First-principles data

Crystal; Space group; Functional; C33 [GPa]; C44 [GPa]; Poisson's ratio from the Hill-averaged bulk and shear moduli; Longitudinal wave velocity of the polycrystalline aggregate [km/s]; Polycrystalline shear wave velocity [km/s]; Debye characteristic temperature from elastic data [K]
In2GeSTe2; #156; PBEsol; 56.13; 16.36; 0.356; 3.332; 1.575; 179.0
Ni5GeGa; #123; PBEsol; 200.4; 111.6; 0.343; 5.497; 2.689; 393.7